{"compound": "BeZn2SeTe2", "space_group": "P3m1", "method": "DFT (PBEsol)", "calculated smallest valence-to-conduction band gap at the same k-point [eV]": 0.857}
{"compound": "CoFe5", "space_group": "P4/mmm", "system": "substitutional copper impurity at the cobalt site, substitution level 1/4", "method": "DFT (PBEsol)", "N(E) within ~0.4 eV of E_F [states/eV per atom]": 0.865, "spin polarisation in the vicinity of the Fermi level [%]": 5.18, "total magnetic moment per cell [μ_B]": 52.34, "maximum atom-resolved spin moment [μ_B]": 2.543}
{"compound": "CrMo2Nb3C4N2", "space_group": "C2/m", "method": "PET-OMat-S (machine-learned potential)", "remark": "not the ground state", "cell volume per atom [Å³ per atom]": 10.8}
{"compound": "In2NiY", "space_group": "Cmcm", "system": "(0 0 1)-oriented surface, 7.3 Å thick film", "method": "DFT (LDA)", "remark": "doubtful: it includes the strain energy of another functional's geometry", "surface energy per unit area [J/m2]": 1.57}
{"compound": "CuGaOS", "space_group": "P21/c", "method": "DFT (PBEsol)", "cell volume per atom [Å³ per atom]": 16.7}
{"compound": "AlMn2", "space_group": "I4/mmm", "system": "(1 0 1)-oriented surface, 10.5 Å thick film", "method": "DFT (LDA)", "remark": "doubtful", "N(E) within ~0.2 eV of E_F [states/eV per atom]": 1.244}
{"compound": "Si2GeSn", "space_group": "Pmm2", "system": "neutral tin vacancy defect (next to 2 Ge and 2 Sn), supercell size: 32 atoms, reference: pure elements", "method": "vdW-DF3-opt2", "remark": "doubtful: it includes the strain energy of another functional's geometry", "formation energy [eV]": 0.06}
{"compound": "Ga4NP3", "space_group": "Cm", "method": "DFT (r2SCAN)", "a-axis length [angstrom]": 12.24, "lattice constant b [angstrom]": 3.695, "unit-cell parameter c [angstrom]": 12.73}
{"compound": "Rh4MnHf5", "space_group": "P4/mmm", "system": "(1 1 0)-oriented surface, 6.8 Å thick film", "method": "hybrid DFT (HSE06)", "maximum atom-resolved spin moment [μ_B]": 3.810}
{"compound": "MoTa2N3", "space_group": "P-6m2", "system": "(11-20)-oriented surface, 5.8 Å thick film", "method": "hybrid DFT (HSE06)", "calculated band gap [eV]": 0.00}
{"compound": "Ag2AlBO4", "space_group": "I-4", "system": "Pb substituting for Al, 1 in 4", "method": "PBEsol+D3(BJ)", "remark": "doubtful: the moment doesn't fit the electron count, so bands are partly filled on this k-mesh", "total magnetic moment per cell [μ_B]": 0.778, "maximum atom-resolved spin moment [μ_B]": 0.092}
{"compound": "Fe5Al8", "space_group": "I-43m", "method": "DFT (PBEsol)", "E_f [eV atom⁻¹]": -0.29}
{"compound": "Ag3TeS3", "space_group": "P2_1/m", "system": "(0 0 1)-oriented surface, 8.1 Å thick film", "method": "DFT (PBEsol)", "work function Φ [eV]": 4.88}
{"compound": "RuHfGe", "space_group": "Cc", "method": "DFT (r2SCAN)", "a-axis length [angstrom]": 10.04, "lattice constant b [angstrom]": 11.59, "unit-cell parameter c [angstrom]": 6.732}
{"compound": "Mo7W5", "space_group": "P2/m", "system": "substitutional lead impurity at the molybdenum site (site 4 of 4), substitution level 1/14", "method": "MACE-MPA-0 (machine-learned potential)", "substitution energy [eV]": 3.20}
{"compound": "Y8Si3Te4Se", "space_group": "R-3m", "system": "neutral carbon interstitial, supercell of 32 atoms", "method": "DFT (r2SCAN)", "max. displacement of host atoms [angstrom]": 0.288}